Compound & Space group & Method & Result \\
\hline
Pd4 Te1 & No. 114 & DFT (r2SCAN) & average Bader volume of Pd 17.1 Å3; average Bader volume of Te 17.4 Å3 \\
Ge3 Ir6 La1 Si1 & No. 187 & DFT (r2SCAN) & average Bader volume of La 18.9 Å3; average Bader volume of Ir 18.1 Å3; average Bader volume of Ge 12.7 Å3; average Bader volume of Si 7.3 Å3 \\
Se12 Te17 & No. 1 & r2SCAN+rVV10 & average Bader volume of Te 36.3 Å3; average Bader volume of Se 31.8 Å3 \\
Sr4Mn2O7 & P21/c & r2SCAN+U & average Bader volume of Sr 16.5 Å3; average Bader volume of Mn 9.4 Å3; average Bader volume of O 14.2 Å3 \\
Ag2ICl6 & C2/c & r2SCAN+rVV10 & average Bader volume of Ag 17.9 Å3; average Bader volume of I 30.7 Å3; average Bader volume of Cl 29.0 Å3 \\
F18 O8 Pb7 V4 & No. 14 & DFT (r2SCAN) & average Bader volume of Pb 20.2 Å3; average Bader volume of V 6.4 Å3; average Bader volume of O 14.0 Å3; average Bader volume of F 13.0 Å3 \\
Ag1 Ga5 Y6 & No. 65 & DFT (r2SCAN) & average Bader volume of Y 17.2 Å3; average Bader volume of Ag 27.5 Å3; average Bader volume of Ga 28.9 Å3 \\
Ag8 Bi1 Zn4 & No. 139 & DFT (r2SCAN) & average Bader volume of Ag 18.2 Å3; average Bader volume of Zn 13.6 Å3; average Bader volume of Bi 27.1 Å3 \\
Sc2 Se3 Y1 & No. 71 & DFT (r2SCAN) & average Bader volume of Y 15.6 Å3; average Bader volume of Sc 11.9 Å3; average Bader volume of Se 30.1 Å3 \\
F3 Fr3 H12 N4 & No. 220 & DFT (r2SCAN) & average Bader volume of Fr 39.8 Å3; average Bader volume of N 19.9 Å3; average Bader volume of H 3.0 Å3; average Bader volume of F 16.3 Å3 \\
Ca3 Sr5 & No. 123 & DFT (r2SCAN) & average Bader volume of Sr 41.9 Å3; average Bader volume of Ca 67.3 Å3 \\
Cl8 Cu2 K1 Mo1 & No. 2 & r2SCAN+U+rVV10 & average Bader volume of K 21.8 Å3; average Bader volume of Cu 13.3 Å3; average Bader volume of Mo 12.5 Å3; average Bader volume of Cl 28.9 Å3 \\
Co4 Ga3 Sc1 & No. 123 & DFT (r2SCAN) & average Bader volume of Sc 9.4 Å3; average Bader volume of Co 13.1 Å3; average Bader volume of Ga 12.6 Å3 \\
CaSc2Ga3 & P4/mmm & DFT (r2SCAN) & average Bader volume of Ca 14.4 Å3; average Bader volume of Sc 12.4 Å3; average Bader volume of Ga 27.6 Å3 \\
C15 LaIr2 & - & DFT (r2SCAN) & average Bader volume of La 18.6 Å3; average Bader volume of Ir 19.2 Å3 \\
Cl7 O4 P2 V1 & No. 2 & r2SCAN+rVV10 & average Bader volume of V 7.1 Å3; average Bader volume of P 4.5 Å3; average Bader volume of O 15.7 Å3; average Bader volume of Cl 30.7 Å3 \\